Computed values

At the DFT-r2SCAN level, orthorhombic Au2CaSe4Si in I222 shows a calculated Eg of 1.6 eV.
At the HSE06+D3 level, an isolated sheet of monoclinic HfPtS3Se in Pm (thickness of 2 layers) shows a calculated Eg of 1.4 eV.
According to DFT-HSE06, CsVP2S7 in C2 has a calculated Eg of 2.4 eV.
According to HSE12s, the (110) facet of cubic AlIrMgRh in F-43m (thickness t = 4.3 Å) has a calculated Eg of 0.0 eV.
According to DFT-r2SCAN, Cu2CdGeSeTe3 in Cm (remark: doubtful: the gap is so narrow that the bands may be crossed or inverted) has a calculated Eg of 0.1 eV.
At the DFT-r2SCAN level, the (11-20) surface of MgBeZnTe3 in P3m1 (8.5 Å film) shows a calculated Eg of 2.7 eV.
At the DFT-r2SCAN level, the (100) facet of tetragonal Ag2Al2La in I4/mmm (thickness t = 9.0 Å) shows a calculated Eg of 0.0 eV.
According to DFT-HSE06, monoclinic AgAuPdSn4 in P2/m has a calculated Eg of 0.0 eV.